compound & symmetry & case & experimental value & method & result \\
\hline
Zn$_3$Al & I4/mmm, tetragonal & - & - & HISS & lowest zone-center optical phonon frequency (negative if imaginary) 107.2 cm^-1 \\
BF2 & P21/c & at 4 GPa & - & rVV10 & lowest zone-center optical phonon frequency (negative if imaginary) 26.60 cm^-1 \\
Zn$_3$In$_2$O$_6$ & R3m, rhombohedral & (0001) biaxial strain, ε = +1.5% & - & PET-OMAD-S (machine-learned potential) & lowest zone-center optical phonon frequency (negative if imaginary) 53.30 cm^-1 \\
ordered In$_{0.5}$Al$_{0.5}$N & P3m1, trigonal & - & - & r2SCAN & lowest zone-center optical phonon frequency (negative if imaginary) 151.5 cm^-1; Tr(κ$_L$)/3 at 300 K 92.22 W/(m K); lattice thermal conductivity perpendicular to the c axis at 300 K 100.3 W/(m K); κ$_L$ along the c axis at 300 K 75.99 W/(m K); direction-averaged lattice contribution to the thermal conductivity at 300 K with every element isotopically pure 93.20 W/(m K) \\
Hf2NbSb & P4/mmm & - & - & PET-OMat-S (machine-learned potential) & lowest zone-center optical phonon frequency (negative if imaginary) 94.20 cm^-1 \\
Ba$_2$ScAgO$_4$ & P4/mmm, tetragonal & - & - & HSE06 & lowest zone-center optical phonon frequency (negative if imaginary) 74.54 cm^-1 \\
TaNiCuSi$_2$ & I$\bar{4}$m2, tetragonal & - & - & HSE06 & lowest zone-center optical phonon frequency (negative if imaginary) 142.9 cm^-1 \\
Mg$_3$Rh$_3$In & R$\bar{3}$m, rhombohedral & - & - & PET-OMat-S (machine-learned potential) & lowest zone-center optical phonon frequency (negative if imaginary) 77.80 cm^-1 \\
ordered MgSe$_{0.4}$Te$_{0.6}$ & I$\bar{4}$m2, tetragonal & uniaxial [001] strain of -0.8% & - & PBEsol & lowest zone-center optical phonon frequency (negative if imaginary) 38.04 cm^-1; mean clamped-ion dielectric constant 5.367; polarization-averaged long-wavelength refractive index 2.317; linear birefringence (e-ray index minus o-ray index) 0.002 \\
Rb$_2$AuBr & Cmcm, orthorhombic & - & - & PET-MAD-S 1.6 (machine-learned potential) & lowest zone-center optical phonon frequency (negative if imaginary) 21.65 cm^-1 \\
aluminum orthovanadate & F$\bar{4}$3m, cubic & - & - & PBE0-1/3 & lowest zone-center optical phonon frequency (negative if imaginary) 34.03 cm^-1 \\
ordered In$_{0.6}$Ga$_{0.4}$P$_{0.6}$Sb$_{0.4}$ & R3m, rhombohedral & uniaxial [1$\bar{1}$00] strain of +3% & - & PET-OMat-S+D3(BJ) (machine-learned potential) & lowest zone-center optical phonon frequency (negative if imaginary) 21.19 cm^-1 \\
PdPbS$_4$ & C2/m, monoclinic & fixed PdSnS$_4$ cell & - & r2SCAN+D3(BJ) & lowest zone-center optical phonon frequency (negative if imaginary) 85.40 cm^-1 \\
ScCuRhSi2 & I-4m2 & - & - & SevenNet-l3i5 (machine-learned potential) & lowest zone-center optical phonon frequency (negative if imaginary) 131.3 cm^-1 \\
In2Al2NSb3 & P3m1 & - & - & PET-OMAD-S (machine-learned potential) & lowest zone-center optical phonon frequency (negative if imaginary) 31.14 cm^-1 \\
dibarium germanate & I4/mmm, tetragonal & - & Ba2GeO4 (orthorhombic, Pnma): refractive index 1.83 (at 589 nm, least principal value) & r2SCAN+D3(BJ) & lowest zone-center optical phonon frequency (negative if imaginary) 106.2 cm^-1; mean clamped-ion dielectric constant 4.149; polarization-averaged long-wavelength refractive index 2.037; linear birefringence (e-ray index minus o-ray index) -0.024 \\
NaAlSnTeSe3 & P1 & at 6 GPa & - & r2SCAN & lowest zone-center optical phonon frequency (negative if imaginary) 54.15 cm^-1; mean clamped-ion dielectric constant 6.941; polarization-averaged long-wavelength refractive index 2.635 \\
HgZnCdSe$_3$ & Cc, monoclinic & - & - & r2SCAN & lowest zone-center optical phonon frequency (negative if imaginary) 26.27 cm^-1 \\
ordered Mg$_{0.25}$Cd$_{0.25}$Zn$_{0.5}$O & R3m, rhombohedral & - & - & PBEsol & lowest zone-center optical phonon frequency (negative if imaginary) 40.70 cm^-1; Tr(κ$_L$)/3 at 300 K 13.09 W/(m K); lattice thermal conductivity perpendicular to the c axis at 300 K 16.89 W/(m K); direction-averaged lattice contribution to the thermal conductivity at 300 K with every element isotopically pure 13.93 W/(m K) \\
TaMn$_4$Os & F$\bar{4}$3m, cubic & - & - & r2SCAN & lowest zone-center optical phonon frequency (negative if imaginary) 97.27 cm^-1 \\
CsCdYF$_6$ & P312, trigonal & fixed RbCdYF$_6$ cell & - & PBEsol & lowest zone-center optical phonon frequency (negative if imaginary) 40.80 cm^-1; mean clamped-ion dielectric constant 2.178; polarization-averaged long-wavelength refractive index 1.476; linear birefringence (e-ray index minus o-ray index) -0.053 \\
YPd & Cmcm & +2.4% uniaxial strain along [010], other dimensions held & - & MEAM (force field) & lowest zone-center optical phonon frequency (negative if imaginary) 15.18 cm^-1 \\
KGaSe$_2$ & I$\bar{4}$2d, tetragonal & - & - & r2SCAN & lowest zone-center optical phonon frequency (negative if imaginary) 49.47 cm^-1 \\
Sn7Si & R3m & -0.75% biaxial strain in the (11-20) plane & - & PBEsol & lowest zone-center optical phonon frequency (negative if imaginary) 28.13 cm^-1 \\